With PET-OMat-S (machine-learned potential), we obtain for Sr3CuFe2O6 (P4/mmm) (remark: without LO-TO splitting) a highest Γ-point phonon frequency of 507 cm⁻¹.
Calculations on NaLuVO4 (I4mm) with PET-OMat-S (machine-learned potential) (remark: without LO-TO splitting) yield a highest Γ-point phonon frequency of 677 cm⁻¹.
With PBEsol, we obtain for LiNiGa2 (Fm-3m) (remark: without LO-TO splitting) a highest Γ-point phonon frequency of 428 cm⁻¹.
Calculations on Sc3BN4 (Cmc2_1) with r2SCAN (remark: without LO-TO splitting) yield a highest Γ-point phonon frequency of 1047 cm⁻¹.
Calculations on Cu2AlGaO4 (P-3m1) with PBE+U (remark: without LO-TO splitting) yield a highest Γ-point phonon frequency of 742 cm⁻¹.
Calculations on Al4PAs2Sb (Pm) with PET-OMAD-S (machine-learned potential) (remark: without LO-TO splitting) yield a highest Γ-point phonon frequency of 411 cm⁻¹.
With PBE, we obtain for ScGaO3 (Cm) (remark: without LO-TO splitting) a highest Γ-point phonon frequency of 716 cm⁻¹.
With PBEsol, we obtain for AlTaO4 (C2/c) (remark: without LO-TO splitting) a highest Γ-point phonon frequency of 801 cm⁻¹.
Calculations on L12 YPt3 (Pm-3m) with PBEsol (remark: without LO-TO splitting) yield a highest Γ-point phonon frequency of 204 cm⁻¹.
With LDA, we obtain for NbRu2Al (P4/mmm) (+4.5% shear strain between [110] and [001]) (remark: without LO-TO splitting) a highest Γ-point phonon frequency of 381 cm⁻¹.
Calculations on Fe7Pt8Co (Cmmm) with SevenNet-0 (machine-learned potential) (remark: without LO-TO splitting) yield a highest Γ-point phonon frequency of 191 cm⁻¹.
Calculations on WNbMo2 (Fm-3m) with MACE-MPA-0 (machine-learned potential) (remark: without LO-TO splitting) yield a highest Γ-point phonon frequency of 237 cm⁻¹.
Calculations on SnSi5Ge6 (Cm) with SevenNet-l3i5 (machine-learned potential) (remark: without LO-TO splitting) yield a highest Γ-point phonon frequency of 347 cm⁻¹.
Calculations on BaMg2Bi2 (P-3m1) (-3% biaxial strain in the (0001) plane) with PBE (remark: without LO-TO splitting) yield a highest Γ-point phonon frequency of 224 cm⁻¹.
Calculations on MnB2VO6 (R-3) with MACE-MPA-0 (machine-learned potential) (remark: without LO-TO splitting) yield a highest Γ-point phonon frequency of 1084 cm⁻¹.
Calculations on HfPbGeSiO8 (P-1) with PET-MAD-S 1.6 (machine-learned potential) (remark: without LO-TO splitting) yield a highest Γ-point phonon frequency of 821 cm⁻¹.